We ran rev-vdW-DF2 on RbLi2YCl6 (R-3) (remark: doubtful) and found that its hole mass (harmonic mean over directions) is 1.677 m_e.

We ran DFT-r2SCAN on CoS2Cl2 (C2/m) and found that its hole mass (harmonic mean over directions) is 0.995 m_e.